Within one-shot HSE06 on r²SCAN+rVV10 orbitals and geometries, a free-standing (010) slab of polar orthorhombic (Pca21) ZrO2 with 6 cation layers (polar axis c, 2×1 cell, bare, doped with 2 Y for Zr and 1 O vacancy per 54 Å² cell, dopants in the outermost cation layer) (remark: not checked against measurements) is found to have a solution energy with chemical potentials set by bixbyite-type Y2O3 and m-ZrO2 of 0.070 eV per Y.
Within LDA on r²SCAN+rVV10 geometries, a free-standing (110) film of 6 cation layers cut from rutile (P42/mnm) GeO2 (2×1 cell, bare, doped with 2 Y for Ge and 1 O vacancy per 36 Å² cell, dopants in the second cation layer) (remark: not checked against measurements) is found to have a solution energy (taking up bixbyite Y2O3 and giving off rutile GeO2) of 1.221 eV per Y and an E_vac offset change vs. undoped film (dopant-side face − far face) of -0.42 eV.
Within LDA on r²SCAN+rVV10 geometries, a free-standing Hf0.5Zr0.5O2 slab (parent phase: monoclinic P21/c, orientation: (001), cation layers: 6) (Hf and Zr in alternate planes, 2×1 cell, bare, doped with 1 Y for Hf and 1 interstitial H per 53 Å² cell, dopants in the second cation layer at the face with the lower vacuum level before doping) (remark: not checked against measurements; includes a move of the H to the surface) is found to have a solution energy, taking up bixbyite Y2O3 and H2O and giving off monoclinic HfO2 of -1.094 eV per Y and a doping-induced change in the vacuum-level step (face with the higher undoped vacuum level minus face with the lower) of 1.34 eV.
a free-standing HfO2 slab (parent phase: monoclinic P21/c, orientation: (-111), cation layers: 6) (2×1 cell, bare, doped with 2 Y for Hf and 1 O vacancy per 87 Å² cell, dopants in the outermost cation layer) was studied in one-shot HSE06 on r²SCAN+rVV10 orbitals and geometries (remark: not checked against measurements), where its solution energy with chemical potentials set by bixbyite-type Y2O3 and m-HfO2 equals -0.419 eV per Y.